Q: What does r2SCAN give for LaRh$_2$Si$_2$ (space group P4/nmm, #129)?
A: The field gradient Vzz (La) is 4.65 ×10²¹ V/m², the field gradient's asymmetry (La) is 0.00, the quadrupole coupling size (La) is 23.2 MHz and the highest NQR line (La) is 4.96 MHz.